monoclinic HfO2, Sn-Ca pair (SnHf–CaHf), charge -2, atom: Sn with 6 O at 1.97 to 2.15 Å, part of the defect
functional: PBEsol ΔSCF on r²SCAN geometries
remark: such values missed their lab check, which had only other elements
Sn 3d BE shift referenced to the tin-on-hafnium defect with charge 0: -0.49 eV

α-cristobalite SiO2(101) with 4.9 single silanols per nm², band of the rock of CH3 bonded to C (mixed with the C-C stretch of CH3 bonded to C; the 3rd highest in wavenumber of 3 such; one mode per cell) at the reacting site after the step O-H* + SiMe3(NEt2) → O-SiMe2(NEt2)* + CH4, 1.6 nm² cell
functional: r²SCAN+rVV10
remark: not checked against measurements; the product may have lower forms
absolute IR intensity A per cell (E-field perpendicular to the surface): 7.6 km/mol